formula & system & functional & remark & average change in oxygen 1s binding energy from its perfect-crystal value for 2 atoms 3.5 Å from the defect center (initial-state approximation) [eV] \\
\hline
rutile tin(IV) oxide & vacant Sn site complexed with H in an interstitial position, defect charge of -3 & r²SCAN & such values missed their lab check & -0.94 \\